DFT results

We ran LDA on rock-salt lutetium monoselenide [#225] and found that its N(E) within ~0.2 eV of E_F is 0.465 states/eV per atom and its average electron speed at the Fermi level is 8.719 10⁵ m/s.

When zinc tin nitride(11-20) surface [#187] (7.3 Å film) is calculated with LDA, the N(E) within ~0.2 eV of E_F is 0.232 states/eV per atom.

We ran PW91 on a (001) film of Nb (about 10 Å thick, with Ti for the outermost Nb) and found that its N(E) within ~0.2 eV of E_F is 1.272 states/eV per atom.

When rock-salt indium arsenide(001) surface (11.3 Å film) is calculated with PW91, the N(E) within ~0.2 eV of E_F is 0.545 states/eV per atom.

We ran PBE+D3(BJ) on copper tin oxide (CuSnO2) [#99] and found that its N(E) within ~0.2 eV of E_F is 0.434 states/eV per atom and its average electron speed at the Fermi level is 3.304 10⁵ m/s.

We ran r2SCAN+D4 on the (111) surface of AuBi2 [Fm-3m] (8.2 Å film) and found that its N(E) within ~0.2 eV of E_F is 0.425 states/eV per atom.

When ordered NiGe0.5Si0.5(100) surface [#31] (5.1 Å film) is calculated with PBE, the N(E) within ~0.2 eV of E_F is 0.485 states/eV per atom.

When a (010) slab of LiZrNbCu intermetallic [#25] (10.9 Å film) is calculated with LDA, the N(E) within ~0.2 eV of E_F is 0.912 states/eV per atom.

When beta-manganese monoboride(001) surface (8.2 Å film) is calculated with revPBE, the N(E) within ~0.2 eV of E_F is 0.634 states/eV per atom, the spin polarization P close to the Fermi level is 31.51 % and the largest single-site spin moment (m_max) is 2.361 μB.

When the (110) surface of InBi [F-43m] (7.1 Å film) is calculated with LDA (remark: doubtful), the N(E) within ~0.2 eV of E_F is 0.110 states/eV per atom.

We ran PBEsol on niobium dioxide(100) surface [#12] (18.4 Å film) and found that its N(E) within ~0.2 eV of E_F is 0.336 states/eV per atom.

We ran PBEsol on ordered Hf0.5Zr0.5N(100) surface [#59] (4.7 Å film) and found that its N(E) within ~0.2 eV of E_F is 0.611 states/eV per atom.

We ran PW91 on a (001)-oriented film of manganese(II) oxide (about 11 Å thick, with Fe for the outermost Mn) and found that its N(E) within ~0.2 eV of E_F is 0.784 states/eV per atom, its spin polarization P close to the Fermi level is -14.62 % and its largest single-site spin moment (m_max) is 4.163 μB.

We ran rVV10 on a free-standing 2D crystal of titanium lead bismuth oxide (Ti2PbBiO6) [#146] (1 layer) and found that its N(E) within ~0.2 eV of E_F is 0.688 states/eV per atom.

We ran revPBE on a (100)-oriented film of RuNi intermetallic (about 8 Å thick ({111} on the underlying cubic axes), with Co for the outermost Ni) and found that its N(E) within ~0.2 eV of E_F is 1.393 states/eV per atom, its spin polarization P close to the Fermi level is -21.65 % and its largest single-site spin moment (m_max) is 1.484 μB.

We ran PBE on SrGaAl2Si [P-3m1] and found that its N(E) within ~0.2 eV of E_F is 0.306 states/eV per atom.

We ran PBEsol on the (010) surface of ZrTiNiSi3 [Amm2] (7.4 Å film) and found that its N(E) within ~0.2 eV of E_F is 0.704 states/eV per atom.

We ran PBE+D3(BJ) on the (010) surface of AgAu2 [Immm] (10.2 Å film) and found that its N(E) within ~0.2 eV of E_F is 0.254 states/eV per atom.

When a (100) slab of NbW2Mo2 intermetallic [#12] (13.1 Å film) is calculated with PBE, the N(E) within ~0.2 eV of E_F is 0.686 states/eV per atom.

We ran PBE on a (110) slab of scandium tantalum germanide (ScTaGe4) [#22] (8.9 Å film) and found that its N(E) within ~0.2 eV of E_F is 0.505 states/eV per atom.

When LuCoTeSe(11-20) surface [#156] (5.6 Å film) is calculated with LDA, the N(E) within ~0.2 eV of E_F is 0.900 states/eV per atom.

We ran LDA on a free-standing 2D crystal of niobium tin sulfide (NbSnS4) [#10] (1 layer) and found that its N(E) within ~0.2 eV of E_F is 0.460 states/eV per atom.

When the (10-10) surface of Sc2YN3 [P-3m1] (5.6 Å film) is calculated with PBE, the N(E) within ~0.2 eV of E_F is 0.477 states/eV per atom.

We ran PBEsol on the (11-20) surface of FeCoNi [P3m1] (4.9 Å film) and found that its N(E) within ~0.2 eV of E_F is 1.257 states/eV per atom, its spin polarization P close to the Fermi level is -68.12 % and its largest single-site spin moment (m_max) is 2.892 μB.

When a (001)-oriented film of SnBi intermetallic (about 10 Å thick, with Zn for the outermost Sn) is calculated with PBE (remark: doubtful), the N(E) within ~0.2 eV of E_F is 0.561 states/eV per atom.

When a (10-10) slab of RuCo intermetallic [#164] (6.9 Å film) is calculated with PBEsol, the N(E) within ~0.2 eV of E_F is 1.337 states/eV per atom, the spin polarization P close to the Fermi level is -26.41 % and the largest single-site spin moment (m_max) is 1.785 μB.

We ran PBEsol+D3(BJ) on AuGaS2 [R3m] and found that its N(E) within ~0.2 eV of E_F is 0.228 states/eV per atom.

We ran r2SCAN on a (11-20) slab of titanium tantalum silicide (TiTaSi2) [#166] (7.2 Å film) and found that its N(E) within ~0.2 eV of E_F is 0.683 states/eV per atom.

When B20 manganese monosilicide(001) surface [#198] (6.8 Å film) is calculated with PBE, the N(E) within ~0.2 eV of E_F is 0.604 states/eV per atom, the spin polarization P close to the Fermi level is -30.26 % and the largest single-site spin moment (m_max) is 2.685 μB.

We ran RPBE on a (100)-oriented film of ordered PtGe0.5Si0.5 (about 8 Å thick ({110} on the underlying tetragonal axes), with Ta for the outermost Ge) and found that its N(E) within ~0.2 eV of E_F is 0.425 states/eV per atom.

When the (001) surface of Ni3Sn4 [C2/m] (15.3 Å film) is calculated with PW91, the N(E) within ~0.2 eV of E_F is 0.587 states/eV per atom.

We ran PBE+D3(BJ) on the (0001) surface of NaBi3 [P63/mmc] (8.4 Å film) and found that its N(E) within ~0.2 eV of E_F is 0.377 states/eV per atom.